DFT results

crystal & space group & functional & remark & elastic Debye temperature θ_D [K] \\
\hline
In3GaAs2Sb2 & Pmm2 & PET-OMAD-S (machine-learned potential) & - & 215.2 \\
Cs3H2F & P-3m1 & DFT-PBEsol & - & 156.1 \\
TaAu4 & C2/m & SevenNet-l3i5 (machine-learned potential) & doubtful: it relaxed to a cell whose proportions differ from the given one's by over 8% & 119.6 \\
Ga5NP3As & Imm2 & PET-OMAD-S (machine-learned potential) & - & 400.4 \\